Calculated properties

With one-shot HSE06 on r2SCAN+rVV10 orbitals and geometries, we obtain for a freestanding rutile-type GeO2 (P42/mnm) nanosheet with (110) faces and a thickness of 6 cation layers (2×1, bare, 1 Hf for Ge per cell (36 Å²), dopants in the topmost cation layer) (remark: not checked against measurements) a solution energy (taking up monoclinic HfO2 and giving off rutile GeO2) of 1.215 eV per Hf.